First-principles data

| compound | case | functional | remark | result |
|---|---|---|---|---|
| H_i in a melt-quenched a-InGaZnO₄ model, dT/dt = -270 K/ps during the quench | structure 5, 168 atoms per cell | r²SCAN | a learned potential made the glass; not checked against measurements; the RPA puts such levels lower in energy | position of the (+1/-1) defect level below the bottom of the conduction band (energetically most favourable site for each charge, hydride centres only at -1) -0.83 eV; +1/-1 transition level depth below the conduction band edge, from the global-minimum site of each charge state -0.21 eV |
| α-cristobalite SiO₂(101) surface with 4.9 single silanol groups per nm² | Cl atom (in Cl2HOZr; bonded to Zr; one of 2 alike) of the adsorbed product of the step O-ZrCl3* + H2O → O-ZrCl2(OH)* + HCl (earlier: ZrCl4 binds at O-H and loses Cl as HCl), coverage 0.61 × 10¹⁴ cm⁻² | HSE06 ΔSCF on r2SCAN+rVV10 geometries | its lab check passed, but had no case like this; the product may have lower forms | Cl 2p3/2 XPS binding energy referred to the vacuum level of the surface before adsorption and calibrated to a single measured peak 204.21 eV |